Relaxed structures from a DFT study of rock-salt MgO with 2 Zr for Mg and 2 Mg vacancies in 16 formula units; lowest arrangement found, stress-free

They can include metastable forms, forms that only their symmetry keeps from distorting, and reference structures, such as a clean host or a free molecule. Many lattices were held, and may come from another functional. Learned potentials proposed many of the starting structures, and made any amorphous part.

A crystal, started in the rock salt structure (12 Mg, 16 O and 2 Zr atoms), loosely relaxed in PBEsol with the lattice free:
30
Lattice="4.2265 4.2817 4.2819 4.2414 4.2734 -4.2885 -4.2485 4.2955 -4.2736" pbc="T T T"
O 0 8.415 -6.558
Mg 0.001 6.42 -6.366
Zr 4.252 4.386 -4.262
O -0.031 6.304 -4.301
Mg 1.997 6.509 -4.263
Mg 4.242 8.512 -4.254
O 2.202 8.58 -4.314
O 4.134 10.758 -4.327
Mg -0.052 2.18 -2.167
Mg -2.123 4.223 -2.16
Mg -0.007 6.438 -2.243
O 1.985 6.425 -2.172
Mg 2.173 8.464 -2.174
O 4.213 8.703 -2.171
O -0.034 4.29 -2.148
Mg 2.146 4.364 -2.053
O -2.054 6.428 -2.142
O -0.022 2.142 -0.139
Mg 2.22 6.324 -0.103
Zr 6.145 6.302 -0.121
Mg 4.18 8.606 -0.064
Mg 2.21 2.278 -0.012
O 1.981 4.295 -0.025
O 6.339 8.527 -0.034
O 2.077 8.577 -0.022
O 4.211 6.595 0.106
Mg 2.055 4.322 2.008
O 2.099 6.43 2.122
O 6.317 6.418 2.054
O 4.215 4.281 2.24

A crystal, started in the rock salt structure (Mg6ZrO8), relaxed in PBEsol with the lattice free:
{"group": "C2/m", "cell": {"a": 8.345, "b": 12.144, "c": 7.359, "beta": 123.98}, "sites": [["Mg", "4g", 0, 0.1369, 0], ["Mg", "4i", 0.1215, 0, 0.7386], ["Mg", "8j", 0.1298, 0.2442, 0.7554], ["Mg", "8j", 0.2476, 0.1305, 0.5037], ["O", "4h", 0, 0.1245, 0.5], ["O", "4h", 0, 0.38, 0.5], ["O", "4i", 0.1302, 0, 0.2476], ["O", "4i", 0.1449, 0.5, 0.2861], ["O", "8j", 0.1314, 0.2427, 0.2642], ["O", "8j", 0.2412, 0.1234, 0.9998], ["Zr", "4i", 0.1197, 0.5, 0.777]]}

A crystal, started in the rock salt structure (Mg6ZrO8), relaxed in r2SCAN+rVV10 with the lattice free:
{"group": "C2/m", "cell": {"a": 8.315, "b": 12.086, "c": 7.317, "beta": 123.84}, "sites": [["Mg", "4g", 0, 0.1375, 0], ["Mg", "4i", 0.1198, 0, 0.7375], ["Mg", "8j", 0.1297, 0.2441, 0.7551], ["Mg", "8j", 0.2471, 0.1307, 0.5034], ["O", "4h", 0, 0.1246, 0.5], ["O", "4h", 0, 0.3791, 0.5], ["O", "4i", 0.1299, 0, 0.2477], ["O", "4i", 0.1469, 0.5, 0.2862], ["O", "8j", 0.1315, 0.243, 0.2642], ["O", "8j", 0.2399, 0.124, 0.9982], ["Zr", "4i", 0.1188, 0.5, 0.7788]]}

A crystal, started in the rock salt structure (Mg6ZrO8), relaxed in LDA with the lattice free:
{"group": "C2/m", "cell": {"a": 8.264, "b": 12.005, "c": 7.27, "beta": 123.9}, "sites": [["Mg", "4g", 0, 0.1372, 0], ["Mg", "4i", 0.1203, 0, 0.7382], ["Mg", "8j", 0.1296, 0.2444, 0.7552], ["Mg", "8j", 0.2473, 0.1306, 0.5038], ["O", "4h", 0, 0.1247, 0.5], ["O", "4h", 0, 0.3796, 0.5], ["O", "4i", 0.13, 0, 0.2477], ["O", "4i", 0.1466, 0.5, 0.286], ["O", "8j", 0.1315, 0.243, 0.2641], ["O", "8j", 0.2403, 0.124, 0.9985], ["Zr", "4i", 0.1192, 0.5, 0.7777]]}
